| formula | symmetry | case | theory | remark | result |
|---|---|---|---|---|---|
| MgAg2GeS4 | Pmn21 | Si substituting for Ge, 1 in 4 | r2SCAN+D3(BJ) | - | ΔE_sub -1.1 eV |
| rhombohedral Ba₃NiO₄ | R3̄c | substitutional Ga impurity at the Ni site, 1 in 4 | r2SCAN+rVV10 | - | ΔE_sub -1.0 eV |
| trigonal CdHg₅Te₆ | P3m1 | neutral Hg-on-Te antisite (site 3 of 6), 36-atom cell | PBEsol | - | calculated energy separation between the highest filled and lowest empty states 0.000 eV |
| tetragonal Al₃Hf₁₂Ti | P4/mmm | neutral Hf interstitial, 32-atom cell, from the pure elements | PET-MAD-S 1.6 (machine-learned potential) | - | defect formation energy 2.9 eV |
| orthorhombic Cd₃Hg₂Te₅(100) surface | Imm2 | 4.6 Å film | r²SCAN | - | specific surface energy 0.2 J/m2 |
| TaAu2Cu | P4mm | (110) surface, 10.1 Å film | r2SCAN+SOC | - | WF 4.7 eV |
| monoclinic Al₂As₆B₂GaIn | Pm | - | PBEsol+D3(BJ) | doubtful: the gap is so narrow that the bands may be crossed or inverted | calculated band-gap energy 0.1 eV |
| monoclinic Ge₂HfO₈Zr | Pm | neutral O vacancy (site 6 of 8), 24-atom cell, from the pure elements | r²SCAN | - | defect formation energy 4.8 eV |